First-principles data

formula & space group & method & La 5d projected DOS at the Fermi level (states/eV per La atom) & La 4f projected DOS at the Fermi level (states/eV per La atom) & Ga 4s projected DOS at the Fermi level (states/eV per Ga atom) & Ga 4p projected DOS at the Fermi level (states/eV per Ga atom) & Si 3p projected DOS at the Fermi level (states/eV per Si atom) \\
\hline
GaLa$_{2}$Si$_{2}$ & C2/m & r²SCAN & 0.39 & 0.065 & 0.043 & 0.12 & 0.16 \\